Simulation summary

Within G0W0@ωB97X-D3(BJ)//ωB97X-D3(BJ), gaseous ZnCl2(AsH3) (name: (arsine)dichlorozinc) (remark: not checked against measurements) is found to have an electron binding energy of occupied level 2, numbered downward from the highest with degenerate levels taken together of 11.0 eV, an electron binding energy of occupied level 3, numbered downward from the highest with degenerate levels taken together of 11.4 eV, an electron binding energy of occupied level 4, numbered downward from the highest with degenerate levels taken together of 12.0 eV, an electron binding energy of occupied level 5, numbered downward from the highest with degenerate levels taken together of 13.8 eV, an electron binding energy of occupied level 6, numbered downward from the highest with degenerate levels taken together of 14.8 eV and an electron binding energy of occupied level 7, numbered downward from the highest with degenerate levels taken together of 17.8 eV. gaseous AlCl(OH)2 (name: chlorodihydroxoaluminium) was studied in G0W0@ωB97X-D3(BJ)//ωB97X-D3(BJ) (remark: not checked against measurements), where its electron binding energy of occupied level 2, numbered downward from the highest with degenerate levels taken together equals 12.4 eV, its electron binding energy of occupied level 3, numbered downward from the highest with degenerate levels taken together equals 13.1 eV, its electron binding energy of occupied level 4, numbered downward from the highest with degenerate levels taken together equals 13.2 eV, its electron binding energy of occupied level 5, numbered downward from the highest with degenerate levels taken together equals 14.4 eV, its electron binding energy of occupied level 6, numbered downward from the highest with degenerate levels taken together equals 17.5 eV and its electron binding energy of occupied level 7, numbered downward from the highest with degenerate levels taken together equals 18.2 eV. Within G0W0@ωB97X-D3(BJ)//ωB97X-D3(BJ), gaseous InBr3(thf) (name: tribromo(tetrahydrofuran)indium) (remark: not checked against measurements) is found to have an electron binding energy of occupied level 2, numbered downward from the highest with degenerate levels taken together of 10.4 eV, an electron binding energy of occupied level 3, numbered downward from the highest with degenerate levels taken together of 10.7 eV, an electron binding energy of occupied level 4, numbered downward from the highest with degenerate levels taken together of 11.5 eV, an electron binding energy of occupied level 5, numbered downward from the highest with degenerate levels taken together of 11.6 eV, an electron binding energy of occupied level 6, numbered downward from the highest with degenerate levels taken together of 11.8 eV and an electron binding energy of occupied level 7, numbered downward from the highest with degenerate levels taken together of 13.1 eV. Within G0W0@ωB97X-D3(BJ)//ωB97X-D3(BJ), gaseous ZnH(CF3) (name: hydrido(trifluoromethyl)zinc) (remark: not checked against measurements) is found to have an electron binding energy of occupied level 2, numbered downward from the highest with degenerate levels taken together of 12.9 eV, an electron binding energy of occupied level 3, numbered downward from the highest with degenerate levels taken together of 14.8 eV, an electron binding energy of occupied level 4, numbered downward from the highest with degenerate levels taken together of 15.3 eV, an electron binding energy of occupied level 5, numbered downward from the highest with degenerate levels taken together of 16.4 eV, an electron binding energy of occupied level 6, numbered downward from the highest with degenerate levels taken together of 17.8 eV and an electron binding energy of occupied level 7, numbered downward from the highest with degenerate levels taken together of 18.3 eV. gaseous [Al(NMe2)3]2 (name: tris(dimethylamido)aluminium dimer) was studied in G0W0@ωB97X-D3(BJ)//ωB97X-D3(BJ) (remark: not checked against measurements), where its electron binding energy of occupied level 2, numbered downward from the highest with degenerate levels taken together equals 7.9 eV, its electron binding energy of occupied level 3, numbered downward from the highest with degenerate levels taken together equals 10.0 eV, its electron binding energy of occupied level 4, numbered downward from the highest with degenerate levels taken together equals 11.1 eV, its electron binding energy of occupied level 5, numbered downward from the highest with degenerate levels taken together equals 11.4 eV, its electron binding energy of occupied level 6, numbered downward from the highest with degenerate levels taken together equals 11.7 eV and its electron binding energy of occupied level 7, numbered downward from the highest with degenerate levels taken together equals 12.4 eV. Within G0W0@ωB97X-D3(BJ)//ωB97X-D3(BJ), gaseous Sn(iPr)(NMe2)3 (name: tris(dimethylamido)(isopropyl)tin) (remark: not checked against measurements) is found to have an electron binding energy of occupied level 2, numbered downward from the highest with degenerate levels taken together of 8.6 eV, an electron binding energy of occupied level 3, numbered downward from the highest with degenerate levels taken together of 9.9 eV, an electron binding energy of occupied level 4, numbered downward from the highest with degenerate levels taken together of 10.9 eV, an electron binding energy of occupied level 5, numbered downward from the highest with degenerate levels taken together of 11.3 eV, an electron binding energy of occupied level 6, numbered downward from the highest with degenerate levels taken together of 12.3 eV and an electron binding energy of occupied level 7, numbered downward from the highest with degenerate levels taken together of 12.3 eV. Within G0W0@ωB97X-D3(BJ)//ωB97X-D3(BJ), gaseous BaMe2 (name: dimethylbarium) (remark: not checked against measurements) is found to have an electron binding energy of occupied level 2, numbered downward from the highest with degenerate levels taken together of 7.0 eV, an electron binding energy of occupied level 3, numbered downward from the highest with degenerate levels taken together of 11.6 eV and an electron binding energy of occupied level 4, numbered downward from the highest with degenerate levels taken together of 19.4 eV. gaseous Sn(dmamp)2 (name: bis(1-dimethylamino-2-methyl-2-propoxo)tin) was studied in G0W0@ωB97X-D3(BJ)//ωB97X-D3(BJ) (remark: not checked against measurements), where its electron binding energy of occupied level 2, numbered downward from the highest with degenerate levels taken together equals 8.5 eV, its electron binding energy of occupied level 3, numbered downward from the highest with degenerate levels taken together equals 9.0 eV, its electron binding energy of occupied level 4, numbered downward from the highest with degenerate levels taken together equals 9.4 eV, its electron binding energy of occupied level 5, numbered downward from the highest with degenerate levels taken together equals 10.0 eV, its electron binding energy of occupied level 6, numbered downward from the highest with degenerate levels taken together equals 10.7 eV and its electron binding energy of occupied level 7, numbered downward from the highest with degenerate levels taken together equals 11.9 eV. gaseous SnMeCl (name: chloro(methyl)tin) was studied in G0W0@ωB97X-D3(BJ)//ωB97X-D3(BJ) (remark: not checked against measurements), where its electron binding energy of occupied level 2, numbered downward from the highest with degenerate levels taken together equals 11.3 eV, its electron binding energy of occupied level 3, numbered downward from the highest with degenerate levels taken together equals 11.7 eV, its electron binding energy of occupied level 4, numbered downward from the highest with degenerate levels taken together equals 14.2 eV, its electron binding energy of occupied level 5, numbered downward from the highest with degenerate levels taken together equals 15.2 eV, its electron binding energy of occupied level 6, numbered downward from the highest with degenerate levels taken together equals 22.2 eV and its electron binding energy of occupied level 7, numbered downward from the highest with degenerate levels taken together equals 24.1 eV.